With r²SCAN, we obtain for Au2CuSr2 (space group Immm, orthorhombic) a states at Fermi level with spin-orbit coupling of 0.46 per eV per atom.
Calculations on Rb2K2RuO4 (space group C2/m) with r²SCAN yield an electron effective mass of 33.00 electron masses.
With r²SCAN, we obtain for AlNiPtZr (space group F-43m, cubic) a mean Bader basin volume (Zr) of 12.4 Å³, a mean Bader basin volume (Ni) of 15.6 Å³, a mean Bader basin volume (Pt) of 25.7 Å³ and a mean Bader basin volume (Al) of 8.4 Å³.
Calculations on Ga4La2Pt3Rh (space group P-4m2, tetragonal) with r²SCAN yield a volume of 19.3 Å³ per atom.
Calculations on InO6ScW (space group P-31c, trigonal) with r²SCAN with spin–orbit coupling yield a valence spin splitting of 0.00 meV, a valence spin splitting coefficient α of 0.00 eV Å, a conduction spin splitting of 0.00 meV and a conduction spin splitting coefficient α of 0.00 eV Å.
With r²SCAN+U, we obtain for As2BaO10V2 (space group Cc, monoclinic) an energy above hull of 6 meV/atom and a density of 4.64 g/cm³.
Calculations on Ba2SrGe2 (space group Immm) with r²SCAN yield a formation energy of -0.59 eV per atom.
Calculations on C10H20O2Si (space group P-1, triclinic) with r²SCAN+rVV10 yield an electron density of states mass of 1.4 m_e, an effective density of conduction states at 300 K of 4.4e+19 per cm³, a distance to the next conduction band of 0.41 eV, a hole mass of 4.8 m_e, a hole density of states mass of 8.3 m_e and an effective density of valence states at 300 K of 6e+20 per cm³.
With r²SCAN, we obtain for Ag5Cl5F2 (space group C2/m) a mean Bader basin volume (Ag) of 18.4 Å³, a mean Bader basin volume (Cl) of 25.6 Å³ and a mean Bader basin volume (F) of 14.1 Å³.
Calculations on NScTi (space group Pnma, orthorhombic) with r²SCAN yield a shear modulus of 47.5 GPa, a Young's modulus of 127 GPa, a Poisson ratio of 0.34, a density of 4.15 g/cm³, a hydrostatic bulk modulus of 128 GPa and a universal anisotropy index of 15.
Calculations on Ag3Au2Pt2 (space group C2/m, monoclinic) with r²SCAN yield a formation energy of -0.03 eV per atom.
Calculations on Au5In6 (space group C2/m, monoclinic) with r²SCAN yield an interband ε2 (3 eV) of 6.1 and an interband ε2 (5 eV) of 2.9.
Calculations on Ba8GaZn2 (space group C2/m, monoclinic) with r²SCAN yield a plasma frequency of 1.59 eV, a rms Fermi velocity of 2.13 ×10⁵ m/s, a resistivity times mean free path of 45.0 ×10⁻¹⁶ Ω m², a lowest plasma frequency of 1.30 eV, a highest plasma frequency of 1.94 eV and a resistivity times mean free path along best axis of 31.2 ×10⁻¹⁶ Ω m².
Calculations on GePdSn (space group F-43m, cubic) with r²SCAN yield a reflectance (450 nm) of 60 %, a reflectance (550 nm) of 63 %, a reflectance (633 nm) of 61 % and a reflectance (650 nm) of 61 %.
Calculations on Br6Tl2W (space group I4/m, tetragonal) with r²SCAN+U+rVV10 yield a largest spin moment within a sphere of 1.39 μB.
Calculations on CoIr4 (space group I4/m, tetragonal) with r²SCAN yield a bulk modulus of 332 GPa.